Simulation summary

The Zr–O complex (Zr_{Si}–O_{i}) in alpha-quartz SiO2 in P3_221 (spin magnetic moments of 2 and 1 μB in charge states +2 and +1, respectively) was studied in DD-r2SCAN (remark: it has rearranged away from the named sites; one vibration describes it poorly; such values missed their lab check), where its Huang–Rhys S of the final charge state +2 after a vertical transition at the geometry of charge state +1 equals 81, its effective mode energy in charge state +2, one-dimensional +2/+1 configuration coordinate equals 31 meV, its Huang–Rhys S of the final charge state +1 after a vertical transition at the geometry of charge state +2 equals 54 and its effective mode energy in charge state +1, one-dimensional +2/+1 configuration coordinate equals 36 meV.
the reaction CoCp(CO)* → Co(Cp)* + CO* on Co(0001) was studied in r2SCAN+rVV10//rev-vdW-DF2 (remark: the same calculation in rev-vdW-DF2 missed its lab check), where its forward barrier Ea,fwd, referenced to the adsorbed reactant equals 0.41 eV.
Within DD-PBE0 on HSE06 geometries, the N–Zn complex (N_{O}–Zn_{In}) in cubic In2O3 (charge +1, spin 1/2, on the In site with 6 O at a mean 2.19 Å, about C1 symmetry, nucleus: In with 5 O at 2.12 to 2.24 Å and 1 N at 2.29 Å, 2.29 Å from the atom with the most spin) (remark: the sign means little, as η is near 1) is found to have a quadrupolar coupling constant CQ of ¹¹⁵In of -111 MHz.
Interstitial I diffusion in TaN in P-6m2 (host N pushed off its site and replaced by I in the relaxed initial state) was studied in RPBE on rescaled r2SCAN geometries (remark: not checked against measurements; the small cell strains the interstitial, raising its energy; the small cell strains the saddle, raising its energy; a lower path may have been missed), where its Em in the (001) plane (w/o ZPE) equals 5.21 eV and its ZPE-corrected (001) in-plane migration barrier (ZPE from r2SCAN) equals 5.19 eV.